With r2SCAN, we obtain for InGa5Bi6 in P3m1 (-3% biaxial strain in the (0001) plane, other dimensions held) (remark: doubtful: differences from other cells or methods may come from unequal k-meshes, smearings or other settings) a lowest optical phonon frequency at Γ (imaginary shown as negative) of 18.74 cm^-1. With AM05, we obtain for cubic InN ((001)-plane biaxial strain: -0.8%) a lowest optical phonon frequency at Γ (imaginary shown as negative) of 437.6 cm^-1. With LDA, we obtain for SnCd2GeAs4 in I-4 a lowest optical phonon frequency at Γ (imaginary shown as negative) of 43.88 cm^-1. Calculations on AlSc2YN4 in R-3m ((10-10)-plane biaxial strain: +1.6%) with PBEsol yield a lowest optical phonon frequency at Γ (imaginary shown as negative) of 123.7 cm^-1. In experiments on MgS (B1, Fm-3m), the refractive index is 2.271 (at 589 nm). In experiments on MgS (rock-salt, Fm-3m), the electronic permittivity is 5.11. Calculations on MgS in R3m with r²SCAN+D3(BJ)-ATM yield a lowest optical phonon frequency at Γ (imaginary shown as negative) of 78.30 cm^-1, a mean electronic dielectric constant ε_∞ of 3.764, a n_∞ (orientational average) of 1.940 and a birefringence (n_e − n_o) of 0.015. Calculations on OsThH6 in R-3m (pressurized to 6 GPa) with SevenNet-l3i5 (machine-learned potential) yield a lowest optical phonon frequency at Γ (imaginary shown as negative) of -305.1 cm^-1. Calculations on Sr4AsP11 in P1 with r2SCAN yield a lowest optical phonon frequency at Γ (imaginary shown as negative) of 35.90 cm^-1. Calculations on PtRu4Hf in F-43m with r2SCAN yield a lowest optical phonon frequency at Γ (imaginary shown as negative) of -80.62 cm^-1. With PBEsol, we obtain for CuBa2O3 in Immm (biaxially strained by +1.5% in the (001) plane, cell otherwise fixed) a lowest optical phonon frequency at Γ (imaginary shown as negative) of 85.09 cm^-1. With HSE06, we obtain for A15 W (+1% uniaxial strain parallel to [110]) a lowest optical phonon frequency at Γ (imaginary shown as negative) of 98.19 cm^-1. Calculations on RhAu3 in Pm-3m with LDA yield a lowest optical phonon frequency at Γ (imaginary shown as negative) of 102.5 cm^-1. With HSE06, we obtain for MnPtNi2 in P4/mmm a lowest optical phonon frequency at Γ (imaginary shown as negative) of 144.3 cm^-1. With HSE06, we obtain for Lu2O2Te in P-3m1 ((10-10)-plane biaxial strain: -0.5%) a lowest optical phonon frequency at Γ (imaginary shown as negative) of 99.78 cm^-1. Calculations on HfTaO4 in I41md (on the lattice of HfVO4) with r2SCAN yield a lowest optical phonon frequency at Γ (imaginary shown as negative) of -127.6 cm^-1. Calculations on YZr2Ni in P4mm with PBEsol yield a lowest optical phonon frequency at Γ (imaginary shown as negative) of 82.91 cm^-1, a phonon contribution to the basal-plane electrical resistivity at 300 K of 46.16 micro-ohm cm, a ρ_ph(300 K) along c of 67.54 micro-ohm cm, a λ of 0.623 and a mean free path of electrons at 300 K of 2.813 nm. Calculations on Cu2Ga3 in P-3m1 (on the lattice of Cu2Al3) with HSE06 yield a lowest optical phonon frequency at Γ (imaginary shown as negative) of 94.02 cm^-1.